{"formula": "C14H24Ge2", "sg": "C2/m, No. 12", "xc": "rVV10", "remark": "doubtful", "directional harmonic mean hole mass ⟨1/m_h*⟩⁻¹ [m_0]": 2.600}
{"formula": "Hf3Fe4Al", "sg": "R-3m", "xc": "DFT-LDA", "remark": "doubtful: it includes the strain energy of another functional's geometry", "heat of formation [eV per atom]": -0.4}
{"formula": "SnZrAg2Y2S8", "sg": "C2/m, No. 12", "xc": "MACE-MPA-0 (machine-learned potential)", "remark": "without LO-TO splitting", "highest-frequency Γ mode without LO–TO splitting [cm-1]": 315}
{"formula": "Ba3ZnSe4", "sg": "R-3c", "xc": "PBEsol+D3(BJ)", "remark": "doubtful: it includes the strain energy of another functional's geometry", "heat of formation [eV per atom]": -1.7}
{"formula": "CuBiO2 (copper bismuth oxide)", "sg": "P21/m, No. 11", "xc": "DD-r2SCANH", "calculated minimum direct band gap [eV]": 2.220}
{"formula": "YbSb2O4I", "sg": "P4/mmm, No. 123", "xc": "MACE-MPA-0 (machine-learned potential)", "elastic modulus C44 [GPa]": 5.70, "Hill-averaged Poisson ratio": 0.359, "longitudinal sound velocity v_l (polycrystalline) [km/s]": 3.391, "transverse sound velocity v_t of the polycrystalline aggregate [km/s]": 1.590, "elastic-constant Debye temperature T_D [K]": 205.4}
{"formula": "intermetallic Hf3Pt2NiAl3", "sg": "P-62m, No. 189", "xc": "PBEsol+DMFT", "largest persistent d-electron local moment in the paramagnet [μB]": 0.019, "largest unscreened (instantaneous) d-shell local moment [μB]": 0.983, "quasiparticle mass enhancement factor m*/m_b": 1.020}
{"formula": "Ge7S2SeTe4", "sg": "R3m, No. 160", "case": "+0.8% equibiaxial strain in (0001)", "xc": "r2SCAN meta-GGA", "V/N [Å³/atom]": 25}